First-principles data

- ZrPt3Se8 (space group C2/m, no. 12), -1.5% uniaxial strain along [001]: PBE+D3(BJ) lattice constant a 22.37 Å, lattice constant b 3.765 Å, lattice constant c 6.273 Å, density 8.502 g/cm³, mean distance to the nearest neighbour 2.546 Å, shortest distance from Pt to its first shell of neighbours 2.487 Å
- Re (space group P6_3/mmc, no. 194), +3% uniaxial strain along [0001], other dimensions held: PET-MAD-S 1.6 (machine-learned potential) (remark: without LO-TO splitting) highest zone-center phonon frequency 142 cm-1
- Na6ZnS4 (space group P63mc): PET-OMAD-S (machine-learned potential) formation energy -1.06 eV/atom
- CsSr2AsCl2 (space group P-6m2, no. 187): DFT (PBEsol) elastic constant C13 12.27 GPa, elastic constant C33 51.61 GPa, elastic constant C44 11.64 GPa
- TiMoN2 (space group P3m1, no. 156): DFT-LDA (remark: doubtful: it includes the strain energy of another functional's geometry) formation energy -1.34 eV/atom
- HfZrGe2O8 (space group I-4, no. 82): MACE-MPA-0+D3(BJ) (machine-learned potential) (remark: without LO-TO splitting) highest zone-center phonon frequency 743 cm-1
- ordered Ge0.875Si0.125 (space group P3m1, no. 156), -0.75% uniaxial strain along [11-20]: GFN1-xTB (tight binding) energy relative to the unstrained cell 0.379 meV/atom, uniaxial stress, positive in tension -0.658 GPa
- Ba2Al4AsP3 (space group P2_1, no. 4), -0.5% uniaxial strain along [100]: DFT (PBE) (remark: doubtful: the k-points may have missed a band edge, or a crossing of bands) mean electron effective mass 0.59 m_e
- cubic perovskite KNbO3, -1% biaxial strain in the (001) plane: MACE-MPA-0 (machine-learned potential) energy relative to the unstrained cell 3.257 meV/atom, mean in-plane stress, positive in tension -4.001 GPa
- Pb2SnTiO6 (space group R3m, no. 160), +0.8% uniaxial strain along [0001]: DFT (PBE) volume 13.5 Å³/atom
- AgTaO3 (space group Cmcm): DFT (PBE) formation energy -1.92 eV/atom
- ordered Ge1.5Si1.5N4 (space group Pm, no. 6): PET-OMAD-S+D3(BJ) (machine-learned potential) volume 11.3 Å³/atom